Computed values

According to r2SCAN+rVV10 with HSE06 band edges, the Ba3Nb2O8(0001) (R-3m)/SnF3(111) (Fm-3m) interface has a hole barrier from the film into the substrate of -0.57 eV and an electron barrier from the substrate into the film of 1.65 eV.

At the r2SCAN+rVV10 with HSE06 band edges level, the Ca2GeO4(010) (Pnma)/TiO2(112) (I41/amd) interface shows a hole barrier from the film into the substrate of 0.33 eV and an electron barrier from the substrate into the film of 2.19 eV.

At the r2SCAN+rVV10 with HSE06 band edges level, the CaMg2As2(10-11) (P-3m1)/Mg2NF(001) (I41/amd) interface shows a hole barrier from the film into the substrate of 1.30 eV and an electron barrier from the substrate into the film of -0.53 eV.

At the r2SCAN+rVV10 with HSE06 band edges level, the BeTe(100) (F-43m)/GaSb(110) (F-43m) interface shows a hole barrier from the film into the substrate of -1.10 eV and an electron barrier from the substrate into the film of 0.67 eV.

According to r2SCAN+rVV10 with HSE06 band edges, the SrS(100) (Fm-3m)/MgO(100) (Fm-3m) interface has a hole barrier from the film into the substrate of 0.89 eV and an electron barrier from the substrate into the film of -2.38 eV.

At the r2SCAN+rVV10 with HSE06 band edges level, P63/mmc BN(0001) on Cmc21 Al4CO4(110) shows a hole barrier from the film into the substrate of 0.60 eV and an electron barrier from the substrate into the film of 0.91 eV.

At the r2SCAN+rVV10 with HSE06 band edges level, the SrTe(100) (Fm-3m)/Ba3SiO5(001) (I4/mcm) interface shows a hole barrier from the film into the substrate of 0.75 eV and an electron barrier from the substrate into the film of -1.99 eV.

According to HSE06, the ZnSnP2(100) (I-42d)/ZnSiAs2(100) (I-42d) interface, coincidence cell 3 (remark: not checked against measurements) has a hole barrier from the film into the substrate of -0.20 eV and an electron barrier from the substrate into the film of -0.17 eV.

At the r2SCAN+rVV10 with HSE06 band edges level, R-3 ZnGeO3(0001) on F-43m CuI(111)A shows a hole barrier from the film into the substrate of -2.62 eV and an electron barrier from the substrate into the film of -0.72 eV.

According to r2SCAN+rVV10 with HSE06 band edges, the CaMg2Sb2(0001) (P-3m1)/BaS3(101) (P-421m) interface has a hole barrier from the film into the substrate of 1.48 eV and an electron barrier from the substrate into the film of 0.20 eV.

According to HSE06, Fd-3m Ge(110) on F-43m BeTe(110) has a hole barrier from the film into the substrate of 0.94 eV.

According to r2SCAN+rVV10 with HSE06 band edges, the ZrSiO4(100) (I41/amd)/KAuO2(011) (Pmmm) interface has a hole barrier from the film into the substrate of -1.19 eV and an electron barrier from the substrate into the film of 2.40 eV.

According to r2SCAN+rVV10 with HSE06 band edges, Fm-3m BaF2(110) on C2/m AlNbO4(110) has a hole barrier from the film into the substrate of -2.38 eV and an electron barrier from the substrate into the film of 1.34 eV.

According to r2SCAN+rVV10, the ZnGeAs2(100) (I-42d)/Si3Ge(110) (P-4m2) [diamond structure (100)] interface, coincidence cell 2 (remark: not checked against measurements) has a hole barrier from the film into the substrate of 0.30 eV and an electron barrier from the substrate into the film of 0.43 eV.

At the r2SCAN+rVV10 with HSE06 band edges level, the SrTiN2(001) (P4/nmm)/CdF2(111) (Fm-3m) interface shows a hole barrier from the film into the substrate of 4.88 eV and an electron barrier from the substrate into the film of 1.57 eV.

At the r2SCAN+rVV10 with HSE06 band edges level, the GeTe(100) (Fm-3m)/GaN(110) (F-43m) interface shows a hole barrier from the film into the substrate of 2.18 eV and an electron barrier from the substrate into the film of -0.54 eV.